Q: What does r²SCAN give for the (021) surface of Mn3B (Cmcm)?
A: The surface energy is 2.22 J/m².

Q: What does r2SCAN+U give for monoclinic Cu2NiMn3O8 (C2/m)?
A: The energy of formation is -1.46 eV per atom.

Task: estimate the r²SCAN result for tetragonal In4AlAs5(110) (I-4).
Answer: surface energy 0.78 J/m²

Q: What does r2SCANh give for hexagonal NaReN2 (P-6m2)?
A: The net moment is 0.00 μB per atom.

Task: estimate the r2SCAN+rVV10 result for tetragonal Cs3Sn2Cl7 (I4/mmm).
Answer: density 3.44 g/cm³, energy above competing phases 25 meV/atom and cohesive energy 3.32 eV/atom

Q: What does r2SCAN+rVV10 give for triclinic Li3Al5Te8(001) (P1) (remark: may be polar)?
A: The surface energy is 0.42 J/m².

Task: estimate the HSE result for orthorhombic Bi2TeO6 (P212121).
Answer: calculated least direct gap 3.95 eV and calculated band gap with spin-orbit coupling 3.18 eV

Task: estimate the r²SCAN result for cubic Sc6Nb2C7 (Fm-3m).
Answer: net moment 0.06 μB per atom

Task: estimate the r²SCAN result for CuZn2GaTe4 (I-42m).
Answer: calculated band gap 1.13 eV

Q: What does r2SCAN+rVV10 give for monoclinic Sn3O2Br2 (C2/m)?
A: The density is 5.39 g/cm³, the energy above competing phases is 53 meV/atom and the cohesive energy is 3.86 eV/atom.

Task: estimate the r²SCAN result for tetragonal Sr2NiO4 (I4/mmm) (remark: the magnetic order is undecided).
Answer: net moment 0.09 μB per atom

Q: What does GGA-PBEsol give for orthorhombic Ca7CuZn8O16(100) (Pmn21)?
A: The surface energy is 1.21 J/m².

Task: estimate the r²SCAN result for hexagonal Zr2ZnN (P63/mmc).
Answer: net moment 0.00 μB per atom

Q: What does HSE06 with spin-orbit coupling give for triclinic Cu2ZnGeTe2S2 (P1)?
A: The excess of the least direct gap over the band gap by HSE06 with spin-orbit coupling is 0.10 eV and the narrowing of HSE06's band gap by spin-orbit coupling is 0.08 eV.

Q: What does r²SCAN give for Zn3Ge7P6 (P-4m2)?
A: The shear modulus is 55 GPa and the Young's modulus is 133 GPa.

Q: What does r²SCAN give for tetragonal LuNi3 (P-4m2)?
A: The volume is 13.5 Å³ per atom.